Calculated properties

rhombohedral Mg2HgZnS4 [R3m] / PET-OMat-S (machine-learned potential) / incompressibility 56 GPa
cubic PdNi4S8 [F-43m] / PET-OMat-S (machine-learned potential) / incompressibility 80 GPa
orthorhombic CsKPb2Br6 [Amm2] / DFT (PBEsol) / incompressibility 18 GPa
orthorhombic Pt3PdNi2Si6 [Pmm2] / PET-OMat-S (machine-learned potential) / incompressibility 164 GPa
tetragonal Pd4NiIn5 [P4/mmm] / DFT (PBEsol) / incompressibility 138 GPa
wolframite-type magnesium molybdate / DFT (PBEsol) / incompressibility 137 GPa
triclinic RuOs2P12 [P-1] / DFT (PBEsol) / incompressibility 172 GPa
tetragonal Cu2InAlSe4 [I-42m] / PET-OMat-S (machine-learned potential) / incompressibility 59 GPa